{"formula": "amorphous Si₄₀C₄₄H₆₀ (SiC:H, [H] = 42 at.%)", "case": "reaction Si-H + H2O → Si-OH + H2 of one molecule with one Si-H bond, at one 1.48 Å bond picked as typical, with the attacked Si bonded to H at 1.48, C at 1.87, C at 1.89 and C at 1.90 Å, and the leaving H to 1 Si, in the product", "xc": "r²SCAN+rVV10", "remark": "the glass is a bond-switching model", "separation between the Si under attack and the incoming molecule's O [Å]": 1.66}